{"formula": "interstitially incorporated Zn in amorphous Ta4N", "case": "relaxed from the largest voids, mean over sites", "xc": "r2SCAN", "remark": "a learned potential made the glass", "Bader charge of Zn (at rest) [e]": -0.81, "Bader volume of Zn (at rest) [Å³]": 15.0, "magnetic moment of Zn (at rest) [μB]": 0, "distance from Zn to its nearest atom (at rest) [Å]": 2.48}
{"formula": "OH-terminated m-ZrO2(-111) (4.5 bridging OH nm⁻²)", "case": "S atom (bonded to H and C, and to Zr of the surface; donating an H bond to O) of intact adsorbed MeSH, coverage 0.75 per nm²", "xc": "PBEsol ΔSCF on r2SCAN+rVV10 geometries", "remark": "not checked against measurements; at best metastable, as a reacted form is lower", "core-level S 2p3/2 binding-energy shift (relative to S bonded to H and C in gaseous MeSH) [eV]": -1.01}
{"formula": "bilayer of GaSe-type Ga2SSe (S-Ga-Ga-Se from the bottom) on GaS midway between AbbA BccB and AbbA CaaC stacking", "case": "sites lettered from the bottom, anions in capitals, strained to a common lattice", "xc": "r2SCAN+rVV10", "remark": "not checked against measurements", "energy relative to AbbA BccB stacking [meV per unit cell]": 14.27, "interlayer spacing between the facing atomic planes [Å]": 3.289, "electrostatic potential step (vacuum above minus below) [mV]": 215.3}
{"formula": "HfF4(-111)", "case": "reaction Hf* + 4 F* + 2 H2(g) → Hf vacancy + HfH2F2(g) + 2 HF(g) at a top Hf atom (originally bonded to 6 F), 1.78 nm² cell", "xc": "r2SCAN+rVV10", "remark": "this method missed its lab check on which materials etch", "overall reaction energy per atom removed [eV]": 7.47}
{"formula": "t-HfO2 (space group P42/nmc) co-doped with 12.5% La and 6.25% Si on cation sites plus 3.12% compensating V_O per O site", "case": "stress-free, one quasi-random Hf26La4Si2O62 cell", "xc": "r2SCAN+rVV10", "remark": "this method missed its lab check; the tetragonal cell is distorted, and is tetragonal only on average", "mean static permittivity (at fixed strain)": 25.3, "lowest principal static permittivity (at fixed strain)": 23.2, "middle principal static permittivity (at fixed strain)": 25.6, "highest principal static permittivity (at fixed strain)": 27.2}
{"formula": "the aqueous cleavage of the B-O bond of B(OH)2-OSi(OH)3 (a cluster model of borosilicate glass) by HF2⁻", "case": "2 further explicit waters, etchant at 1 mol/L, associative path", "xc": "LC-ωPBE-D3(BJ)/SMD//B3LYP-D4", "remark": "this method missed its lab check", "Gibbs energy barrier at 25 °C (largest rise from the reactants or any minimum reached first) [kJ/mol]": 49.8, "log10 of the Eyring rate per bond in s⁻¹ (25 °C, 1 mol/L of etchant)": 4.1}
{"formula": "bond cleavage in HCOOH* to yield COOH* and H* on Rh(111) with an acetylacetonate adlayer of 1.3 ligands nm⁻²", "case": "1.57 nm² cell, acac: acetylacetonate", "xc": "RPBE//rev-vdW-DF2", "activation barrier from the adsorbed reactant [eV]": 0.69, "reverse activation barrier from the separately adsorbed products [eV]": 1.33}
{"formula": "one added water molecule, intact or split into two hydroxyls, in amorphous Ga-Zn oxide (Ga:Zn = 1:2)", "case": "Fermi level at the conduction band minimum, against water vapour", "xc": "r2SCAN", "remark": "a learned potential made the glass; not checked against measurements, and a related check on crystals missed; without dispersion", "standard deviation over sites beside voids of the formation energy (charge 0, as two hydroxyls) [eV]": 0.37, "standard deviation over sites beside voids of the formation energy (charge 0, as a whole molecule) [eV]": 0.22}